Computed values

iPr-amd adsorbed on Co(0001), iPr-amd: N,N'-diisopropylacetamidinate by rev-vdW-DF2 -> nearest surface Co distance from adsorbate N 1.95 Å, nearest surface Co distance from adsorbate H 1.82 Å, longest C-C bond length in the adsorbate 1.53 Å, longest C–N bond in the adsorbed species 1.50 Å